First-principles data

r²SCAN predicts that Al on Si's site next to F on O's site in alpha-quartz SiO2 in P3221 (charge 0, C1 symmetry, atom: the defect's Al, with 3 O and 1 F as neighbours) has a largest eigenvalue of the on-site force-constant matrix (all other atoms held fixed) of 42.5 eV/Å², an on-site IFC (intermediate axis, other atoms fixed) of 38.5 eV/Å² and an on-site force constant along the softest direction (all other atoms fixed) of 11.8 eV/Å².

r²SCAN gives the S–Ti complex (S_{C}–Ti_{Si}) in 4H-silicon carbide (4H polytype, charge 0, C3v symmetry, atom: the defect's S, with 3 Si and 1 Ti as neighbours) a largest eigenvalue of the on-site force-constant matrix (all other atoms held fixed) of 19.9 eV/Å², an on-site IFC (intermediate axis, other atoms fixed) of 19.5 eV/Å² and an on-site force constant along the softest direction (all other atoms fixed) of 18.3 eV/Å².

r²SCAN gives a C substitutional on O (C_{O}) in bixbyite indium sesquioxide (charge +2, C1 symmetry, atom: the defect's C, with 2 O and 2 In as neighbours) a largest eigenvalue of the on-site force-constant matrix (all other atoms held fixed) of 60.8 eV/Å², an on-site IFC (intermediate axis, other atoms fixed) of 47.4 eV/Å² and an on-site force constant along the softest direction (all other atoms fixed) of 9.13 eV/Å².

r²SCAN predicts that Si on Ga's site next to interstitial H in zinc-blende GaAs in F-43m (charge 0, C3v symmetry, atom: the defect's Si, with 1 H and 4 As as neighbours) has a largest eigenvalue of the on-site force-constant matrix (all other atoms held fixed) of 14.2 eV/Å², an on-site IFC (intermediate axis, other atoms fixed) of 14.1 eV/Å² and an on-site force constant along the softest direction (all other atoms fixed) of 14.1 eV/Å².

r²SCAN predicts that H at an interstitial site (H_{i}) in rutile titania in P42/mnm (charge +1, Cs symmetry, atom: the defect's H, with 1 O and 1 Ti as neighbours) (remark: the perfect host has unstable modes in r2SCAN) has a largest eigenvalue of the on-site force-constant matrix (all other atoms held fixed) of 43.5 eV/Å², an on-site IFC (intermediate axis, other atoms fixed) of 3.92 eV/Å², an on-site force constant along the softest direction (all other atoms fixed) of 1.93 eV/Å² and a harmonic ZPE(H) − ZPE(D) of 91 meV.

r²SCAN predicts that a C substitutional on Al (C_{Al}) in alpha-aluminium oxide in R-3c (charge +3, C1 but nearly C3 symmetry, atom: the defect's C, with 3 O as neighbours) has a largest eigenvalue of the on-site force-constant matrix (all other atoms held fixed) of 67.1 eV/Å², an on-site IFC (intermediate axis, other atoms fixed) of 65.1 eV/Å² and an on-site force constant along the softest direction (all other atoms fixed) of 23.7 eV/Å².

r²SCAN predicts that interstitial F next to interstitial O in diamond cubic Si in Fd-3m (charge +1, C1 but nearly Cs symmetry, atom: the defect's O, with 2 Si as neighbours) has a largest eigenvalue of the on-site force-constant matrix (all other atoms held fixed) of 52.0 eV/Å², an on-site IFC (intermediate axis, other atoms fixed) of 10.1 eV/Å² and an on-site force constant along the softest direction (all other atoms fixed) of 2.48 eV/Å².

r²SCAN predicts that the C–W complex (C_{O}–W_{Hf}) in monoclinic hafnium dioxide in P21/c (charge -2, at a 4-fold site of O, C1 symmetry, atom: the defect's C, with 1 W and 3 Hf as neighbours) has a largest eigenvalue of the on-site force-constant matrix (all other atoms held fixed) of 29.5 eV/Å², an on-site IFC (intermediate axis, other atoms fixed) of 17.8 eV/Å² and an on-site force constant along the softest direction (all other atoms fixed) of 14.7 eV/Å².